formula	system	functional	remark	potential energy relative to the slab at rest and the projectile at infinity [eV]
hydroxylated monoclinic-HfO2(-111) carrying 2.3 terminal and 2.3 bridging OH/nm², after 4.6/nm² substitutions of F for OH	one impact of a neutral 25 eV Ar atom, normal incidence, impact parameter 1.81 Å to O (0.2 Å below the top) and 0.91 Å to another O (1.0 Å below the top), slab at 0 K, at the instant of peak force on the projectile	PBEsol on r2SCAN geometries	not checked against measurements; one trajectory, not a mean	13.76
amorphous SiO2 slab bearing 1.4 free OH groups per square nanometer	one impact of a neutral 25 eV O atom, normal incidence, impact line 0.34 Å from an O atom 0.6 Å below the top and 1.46 Å from a Si atom 1.2 Å below the top, slab at 0 K, at peak force on the projectile	PBEsol on r2SCAN geometries	not checked against measurements; one trajectory, not a mean; a learned potential made the glass	9.70